| Compound | Symmetry | Case | Method | Work function [eV] |
|---|---|---|---|---|
| MnIr₅ | - | film with its surfaces parallel to the (010) planes, around 11 angstroms thick, outermost iridium swapped out for platinum | BEEF-vdW | 5.46 |
| Y₂ScCu₃(1 0 1) slab | P4/mmm | 12.7 Å thick | r2SCAN+D3(BJ)-ATM | 3.33 |
| InSn₅ | - | film with its surfaces parallel to the (010) planes, film thickness ca. 14 Å, Miller indices {110} in the underlying tetragonal lattice, Si substitution at the outermost Sn positions | r²SCAN | 4.91 |
| HfFeGe | I4/mmm | (001) surface, 19.7 Å film | BEEF-vdW | 3.67 |